Simulation summary

BN(CH3)2 adsorbed on Mo(111) by r²SCAN+rVV10//rev-vdW-DF2 (remark: the same calculation in rev-vdW-DF2 missed its lab check) → formation energy (gas-phase reference states: BH3, NH3, CH4, H2) -0.86 eV
clean Ru(0001), reaction RuCp2 → C10H9Ru* + H* (by C-H scission; RuCp2 = bis(cyclopentadienyl)ruthenium) at a full inhibitor layer of (dimethylamino)trimethylsilane (bound by SiMe3(NMe2) → SiC5H14N* + ½ H2; 1.9 per nm²), less one molecule per cell,, A = 1.57 nm² per cell by r²SCAN+rVV10 (remark: other bonds change too; the inhibitors move aside, over an unknown barrier) → transition-state Bader charge of the reacting Ru atom 0.09 e, transition-state Bader charge of the reacting C atom -0.28 e, transition-state Bader charge of the reacting H atom -0.05 e
c-BP, F_i center, q = +1, defect density 1×10²⁰ cm⁻³, RTA at 300 K, without phonon-carrier scattering by r²SCAN + T-matrix and Boltzmann transport (remark: this method missed its lab check on dopants that give free carriers; rough, as an atom is too loosely held to be harmonic; its structure depends on the supercell's size) → 50% accumulation frequency of the lattice thermal conductivity 4.0 THz, phonon MFP at 50% thermal conductivity accumulation 670 nm
bare Cu(111), reaction C2H5S* + H2O → EtSH + OH* at a full inhibitor layer of ethanethiol (bound by EtSH → C2H5S* + ½ H2; 6.1 per nm²), 1.48 nm² cell by r²SCAN+rVV10 (remark: this method missed its lab check on layers' densities and losses) → reaction energy before product desorption, relative to the separated reactants 0.83 eV, ΔE_rxn (separated reactants → separated products) 1.77 eV, overall reaction energy, separated reactants to separated products (annealed surface) 1.26 eV, E_des of the gaseous product 0.94 eV
amorphous form of AlF3, reaction Al(Me2amd)3* → Al vacancy + Al(Me2amd)3(g) (Me2amd = N,N'-dimethylacetamidinate) at a top Al atom (originally bonded to 5 F), surface area of 1.39 nm² per cell by RPBE//r²SCAN+rVV10 (remark: not checked against measurements; a state may be metastable; one site of one small amorphous model) → energy to desorb the etch product 0.54 eV
low-density amorphous InGaZnO4 (5.24 g/cm³), Zn atom (bonded to 4 O; 3.42 Å from the defect) at interstitial H (charge +1; as a hydroxyl; nearest metals Zn at 2.4 Å, In at 2.6 Å, In at 2.9 Å, In at 3.1 Å and Ga at 3.2 Å) by r2SCAN (remark: such values missed their lab check; a learned potential made the glass; the sign means little, as η is near 1) → ⁶⁷Zn quadrupole coupling constant (C_Q) -13.6 MHz, quadrupole asymmetry parameter η 0.93
aluminum-doped ZrO2 in the polar Pca2_1 phase, Al on 6.25% of cation sites with compensating V_O on 1.56% of O sites, (001) film, equibiaxial strain -1%, one SQS realization (Zr30Al2O63), lowest unconstrained path found for polarization switching in 32 f.u. by r2SCAN (remark: not checked against measurements) → barrier height for polarization switching 41.9 meV per formula unit
otherwise hydrogen-covered silicon (111) face, gain peak (mostly the symmetric P-H stretch of PH2 bonded to Si) in the infrared difference spectrum (after less before, reacting groups only, field normal to the surface, 20 cm-1 line width) of the step PH3(g) → PH2* + H* (at two neighbouring top atoms (bare Si and bare Si)), in-plane cell area of 1.2 nm² by r²SCAN+rVV10 (remark: the product may have lower forms) → harmonic vibrational wavenumber ν̃ 2363 cm⁻¹
amorphous In-Ga-O with In:Ga = 3:1, In atom (bonded to 5 O; 2.80 Å from the defect) at an O vacancy (charge +2; the missing O was bonded to 2 In and 1 Ga; nearest metals In at 2.1 Å, Ga at 2.4 Å, In at 2.8 Å, In at 3.1 Å and In at 3.5 Å) by r2SCAN (remark: not checked against measurements; a learned potential made the glass; includes a lasting rearrangement of the glass; without the cell's charged background, about 0.2 eV higher per unit of positive charge; with the core hole its sign may differ) → initial-state In 1s core-level binding energy shift relative to the In average in the defect-free film 0.23 eV, initial-state chemical shift of the In 1s XPS binding energy from the same atom's defect-free value 0.08 eV
the gas-phase ion-pair formation e⁻ + Cu(CO) → Cu⁻ + CO⁺ + e⁻ by r²SCAN-D4//ωB97X-D3(BJ) (remark: not checked against measurements) → thermochemical threshold at 0 K 13.54 eV
tetragonal (P42/nmc) HfO2 with Ce on 12.5% of the cation sites, clamped to the polar phase's (111) plane at -2% biaxial strain, in its own lowest orientation, one quasi-random Hf28Ce4O64 cell by r2SCAN (remark: not checked against measurements; the tetragonal cell is distorted, and is tetragonal only on average) → calculated VBM–CBM gap (counting any defect levels) 2.37 eV
FSG (SiOF) with 7 at.% F (modeled as Si36F8O68), reaction Si-O + HF → Si-F + H-O of one molecule with one Si-O bond, for one 1.63 Å Si–O bond selected for low product energy, attacked Si coordinated by 4 O, leaving O by 2 Si, Si–O–Si angle 123° by PBE0-D3(BJ) on r²SCAN+rVV10 geometries (remark: barely checked against measurements; the glass is a bond-switching model; probably about 0.2 eV too low, to judge by coupled cluster on molecules) → barrier height ΔE‡ relative to the infinitely separated molecule and glass 0.84 eV, E_a (from the molecule's lowest state next to the bond) 1.15 eV
amorphous Al2O3 between TaN(001) electrodes with 4.8 more O per nm², O atom (bonded to 2 Al at 1.74 to 1.79 Å and 1 Ta at 2.09 Å; 1.9 Å into the amorphous Al2O3 from the electrode's outer plane) in a stack by r2SCAN (remark: one small model of the interface; the stack has a lower, rebuilt form) → q_Bader(O) in the ground state -1.61 e, core-hole-induced increase in on-site electron occupation for bands within about 1 eV of E_F -0.01
ScNiGe (Pnma), r2SCAN structure, axes b < a < c by PBEsol → v_F (Fermi-surface average) 4.02 ×10⁵ m/s
alpha-quartz SiO2, Bi_Si center, charge-state-specific ground-state geometry by DD-r²SCAN (remark: a doubtful state; not checked against measurements) → charge-state transition level (-1/0) referenced to the VBM 4.88 eV, pressure coefficient of the (0/-1) transition level relative to the valence band maximum 82 meV/GPa, d[E_C − ε(0/-1)]/dP 47 meV/GPa
pristine TiN(100), reaction RuO4 → RuO3* + O* at a full inhibitor layer of pivalic acid (bound by tBuCOOH → C5H9O2* + ½ H2; 3.9 per nm²), 1.78 nm² supercell, gas pressure 10 Pa by transition-state theory on r²SCAN+rVV10 (remark: not checked against measurements; each molecule is taken to wait as the bound ion; from a constrained structure, not a true saddle; the reference layer relaxed to a lower form; the top may be a constrained point on the way into the layer; with estimated vibrations) → log10(k_−1/s⁻¹) for the reverse step at 250 °C -23.0, log10 of the fraction of impinging molecules that react at 250 °C -6.1
a free-standing (001) film of 6 cation layers cut from monoclinic (P21/c) HfO2, 2×1 cell, bare, doped with 2 N for O and 1 O vacancy per 53 Å² cell, dopants in the outermost cation layer by r²SCAN+rVV10 (remark: not checked against measurements; the k-mesh can miss a band edge) → dopant-side surface ionization potential 6.98 eV, IE (face away from the dopants) 7.06 eV, electron affinity (E_vac − E_C), near-dopant face 3.13 eV, far-side electron affinity 3.21 eV, calculated VBM–CBM gap (counting any surface states) 3.85 eV
the gas-phase reaction AsH2(NEt2) → AsH + HNEt2 by transition-state theory on CCSD(T)//PBE0-D3(BJ) (remark: not checked against measurements; the products need a change of spin) → log10 of the high-pressure-limit rate constant in s⁻¹ at 200 °C -5.5, log10 of the high-pressure-limit rate constant in s⁻¹ at 300 °C -2.2, log10 of the high-pressure-limit rate constant in s⁻¹ at 400 °C 0.1
reactant complex of the gas-phase oxidative addition Ir(acac)(CO) + N2H4 → Ir(acac)(NH2)2(CO), singlet; acac: acetylacetonate by PBE0-D3(BJ)//ωB97X-D3(BJ) (remark: not checked against measurements) → enthalpy relative to the separated reactants at 298 K -210.4 kJ/mol
elementary step NH3* + * → NH2* + H* on Ir(111) by r²SCAN+rVV10//rev-vdW-DF2 (remark: the same calculation in rev-vdW-DF2 missed its lab check) → forward barrier E_a,fwd, referenced to the adsorbed reactant 1.41 eV, energy of the activated complex relative to the reactant in the gas phase -0.07 eV
tungstenite (WS2) (P63/mmc, #194), H_i–H_i center, 2H polytype, experimental lattice constants, charge state 0 by r2SCAN (remark: such values missed their lab check, which had only other elements) → mean initial-state S 2p binding energy shift of 6 atoms at 2.4 Å from the defect centre, relative to the pristine crystal 0.02 eV, mean initial-state W 4f binding energy shift of 6 atoms at 3.6 Å from the defect centre, relative to the pristine crystal 0.02 eV, mean initial-state S 2p binding energy shift of 2 atoms at 3.9 Å from the defect centre, relative to the pristine crystal 0.00 eV, mean initial-state W 4f binding energy shift of 6 atoms at 4.8 Å from the defect centre, relative to the pristine crystal -0.03 eV
Ni2Si (Pnma), (011) surface, outer planes as cut: Ni2/Si2/Si2/Ni2 at depths of 0.0/0.2/1.1/1.2 Å, axes: 5.0 × 3.7 × 7.0 Å by optB88-vdW//rev-vdW-DF2 (remark: not checked against measurements) → surface energy γ (at mid-range chemical potentials) 2.08 J m-2
Al(C2H5)Cl2* → Al(C2H5)Cl* + Cl* on Al/Ni-terminated NiAl(110) by optB88-vdW//rev-vdW-DF2 (remark: the same calculation in rev-vdW-DF2 missed its lab check; the saddle has no imaginary mode on a rigid slab) → forward barrier E_a,fwd, referenced to the adsorbed reactant 0.43 eV, energy of the activated complex relative to the reactant in the gas phase -1.26 eV
second transition state for hydrolysis of the Si–Ge bond in the SiGe cluster model SiF3-GeH3 in water, 3 further explicit waters, in pure water, associative path; at this point: Si-Ge breaks and 2 H transfers by ωB97M-V/SMD//B3LYP-D4 → Wiberg bond order between the central Si and the leaving Ge 0.18, net atomic charge of the silicon centre from intrinsic atomic orbitals 2.06 e, IAO partial charge of the leaving germanium atom -0.34 e
gaseous MgCl(OH)⁻, doublet, anion of: chloro(hydroxo)magnesium by ωB97X-D3(BJ) → harmonic wavenumber of normal mode 1 of 6 in order of increasing frequency 137 cm⁻¹, harmonic wavenumber of normal mode 2 of 6 in order of increasing frequency 263 cm⁻¹, harmonic wavenumber of normal mode 3 of 6 in order of increasing frequency 347 cm⁻¹, harmonic wavenumber of normal mode 4 of 6 in order of increasing frequency 472 cm⁻¹, harmonic wavenumber of normal mode 5 of 6 in order of increasing frequency 627 cm⁻¹, harmonic wavenumber of normal mode 6 of 6 in order of increasing frequency 3934 cm⁻¹
isolated TiO2(100) slab of 7 cation layers cleaved from bulk anatase (I41/amd), unpassivated by PBEsol on r²SCAN+rVV10 geometries (remark: not checked against measurements; these methods wrongly put other TiO2 phases below rutile) → relative energy with respect to the bulk rutile phase (P42/mnm) 170.7 meV per cation, E_bulk(parent crystal) − E_bulk(rutile, P42/mnm) -63.4 meV per cation
the gas-phase reaction SiH3(nBu) → SiH3 + nBu by a collision-limit estimate on PBE0-D3(BJ) (remark: not checked against measurements) → upper limit of log10 k∞ (k∞ in s⁻¹) at 200 °C -18.3, upper limit of log10 k∞ (k∞ in s⁻¹) at 300 °C -11.8, upper limit of log10 k∞ (k∞ in s⁻¹) at 400 °C -7.2
amorphous In-Zn-O with In:Zn = 1:3, Zn atom (bonded to 4 O; 3.62 Å from the defect) at an O vacancy (charge 0; the missing O was bonded to 1 In and 3 Zn; nearest metals Zn at 1.7 Å, Zn at 1.9 Å, In at 2.2 Å, Zn at 2.4 Å and Zn at 3.1 Å) by LAK on r²SCAN geometries (remark: such values missed their lab check; a learned potential made the glass; it may ionize in a larger cell; the sign means little, as η is near 1) → ⁶⁷Zn quadrupole coupling constant (C_Q) 15.7 MHz
the aqueous reaction HCl + SiF2(OH)(OSiH3) → SiH3(OH) + SiF2Cl(OH), undissociated molecules at 1 mol/L in pure water, no explicit solvent by r²SCAN-D4/SMD//B3LYP-D4 (remark: checked against only a few measurements) → reaction Gibbs energy Δ_rG at 25 °C 24.2 kJ/mol
gaseous PMeCl2 by PBE0-D3(BJ) → P-L bond length (L bound through C) 1.824 Å, P-L bond length (L bound through Cl) 2.061 Å, central P atomic charge from intrinsic atomic orbitals 0.69 e, net atomic charge of the central phosphorus atom by Bader partitioning 1.61 e
the gas-phase ion-pair formation e⁻ + BMe2Br → BMe2⁺ + Br⁻ + e⁻ by PBE0-D3(BJ)//ωB97X-D3(BJ) (remark: not checked against measurements) → thermochemical threshold at 0 K 7.32 eV
amorphous Ta2O5 with 4.7 OH per nm², butanethiol adsorbed, 1.27 nm² cell, gas at 10 Pa by transition-state theory on r²SCAN+rVV10 (remark: not checked against measurements; one patch of a glass that a learned potential made; the slab has a lower form) → log10 of the equilibrium fractional coverage by the intact molecule at 250 °C, ignoring reactions -2.9